Simulation summary

- cubic gallium monoarsenide, vacancy–S defect pair (VGa–SAs), charge 0, spin 1, about Cs symmetry, nucleus: As with 4 Ga at 2.45 to 2.48 Å, 4.11 Å from the atom with the most spin, mean of 2 alike: r2SCAN on HSE06 geometries (remark: the ground state is unsure) C_Q(⁷⁵As) 14.4 MHz, net spin within the atom's Voronoi cell 0.043 electrons